Calculated properties

At the MACE-MPA-0 (machine-learned potential) level, Pd2AgScIn2 (space group I4mm) shows an enthalpy of formation of -0.5 eV per atom.

At the HSEsol level, Nb2Ba3LiO9 (space group P-3m1) shows a DOS within ~0.4 eV of E_F of 0.499 states/eV per atom.